{"compound": "As1 P2 Se1 Y4", "space_group": "P2/m", "system": "tellurium-on-selenium substitution (TeSe), 1 in 4", "method": "r2SCAN+SOC", "density of states N(E) averaged over approximately EF ± 0.4 eV [states/eV per atom]": 0.228}
{"compound": "stannite Cu2ZnSiTe4", "system": "tin-on-tellurium substitution (SnTe), 1 in 16", "method": "r²SCAN", "lattice constant a [Å]": 5.963, "c [Å]": 11.97, "⟨dNN⟩ (dopant site, 4-fold coordination) [Å]": 2.597, "atomic volume change ΔΩ/Ω0 [%]": 0.024}
{"compound": "Ag3 Hf3 Hg1 Mg2 Ti3", "space_group": "Cmm2", "method": "GGA-PBEsol", "mass density [g/cm³]": 9.283, "mean nearest-neighbour (NN) spacing [Å]": 2.862, "lattice constant a [Å]": 4.276, "b-axis lattice constant [Å]": 12.92, "c [Å]": 8.107, "mean nearest-neighbour (NN) distance of magnesium for a coordination number of 12 [Å]": 2.987}
{"compound": "V3CoNi2Si3", "space_group": "P3m1", "method": "GGA-PBEsol", "ΔEf [eV atom⁻¹]": -0.14}
{"compound": "La2Ni3PtGe4", "space_group": "C222", "system": "Si substituting for Ge (site 1 of 3), 1 in 12", "method": "GGA-PBEsol", "density of states N(E) averaged over approximately EF ± 0.4 eV [states/eV per atom]": 0.601}
{"compound": "Au3 V1 (10-10) surface", "space_group": "P6_3/mmc", "system": "9.9 Å film", "method": "MS1", "remark": "not the ground state", "calculated VBM–CBM gap [eV]": 0.00}
{"compound": "Hf4 Rh1 Zr1 (110) surface", "space_group": "P4/mmm", "system": "9.1 Å film", "method": "r²SCAN", "work function [eV]": 3.94}
{"compound": "Ba3 S2 Se2 Sr3 Te2", "space_group": "P2/m", "method": "HSE", "remark": "doubtful: it includes the strain energy of another functional's geometry", "mixing enthalpy with respect to P2/m Ba3STeSe and P2/m Sr3STeSe [meV per atom]": 35.30}